Relaxed structures from a DFT study of a free-standing 0.49 nm thick (111) film of ScAl (Pm-3m); 5 atomic layers, both faces Al-terminated

They can include metastable forms, forms that only their symmetry keeps from distorting, and reference structures, such as a clean host or a free molecule. Many lattices were held, and may come from another functional.

A film (3 Al and 2 Sc atoms), relaxed in PBEsol:
5
Lattice="4.7708 0 0 2.3854 4.1317 0 0 0 18.9" pbc="T T F"
Al 4.771 2.754 7.697
Sc 0 0 8.467
Al 2.385 1.377 9.45
Sc 4.771 2.754 10.433
Al 0 0 11.203

A film (3 Al and 2 Sc atoms), relaxed in r2SCAN:
5
Lattice="4.7708 0 0 2.3854 4.1317 0 0 0 18.9" pbc="T T F"
Sc 0 0 7.844
Al 4.771 2.754 8.294
Al 2.385 1.377 9.45
Al 0 0 10.606
Sc 4.771 2.754 11.056

A film (3 Al and 2 Sc atoms, net moment 0.6 μB), relaxed in r2SCAN:
5
Lattice="4.7708 0 0 2.3854 4.1317 0 0 0 18.9" pbc="T T F"
Sc 0 0 7.849
Al 4.771 2.754 8.295
Al 2.385 1.377 9.45
Al 0 0 10.605
Sc 4.771 2.754 11.051
